Crystal, System, Functional, Remark, Energy at the proposed path's maximum minus that of the non-interacting adsorbed products [eV]
"SiH₂Cl₂* → SiHCl₂* + H* on a RuSi(110) slab (CsCl type, Ru/Si-terminated) with a preadsorbed O coverage of 12.3 nm⁻²", simulation cell of 0.97 nm² in the surface plane, RPBE//rev-vdW-DF2, "the surface itself rearranges; the layer rearranges into a lower form than its reference; an adsorbed state may be short-lived; the layer has a lower arrangement that the search missed; the search may have missed a lower arrangement of the layer; may include a further rebuilding of the surface; no saddle, and the path may rise further", 0.16
Si₂H₆* → 2 SiH₃* on Si-terminated CoSi₂(111) with 9.9 nm⁻² of preadsorbed Cl, simulation cell of 1.12 nm² in the surface plane, optB88-vdW//rev-vdW-DF2, "the same calculation in rev-vdW-DF2 missed its lab check on clean surfaces' barriers; the surface itself rearranges; the layer rearranges into a lower form than its reference; an adsorbed state may be short-lived; the layer has a lower arrangement that the search missed; the layer rearranges into a higher form than its reference, and a lower one may exist; may include a further rebuilding of the surface; no saddle, and the path may rise further", 2.92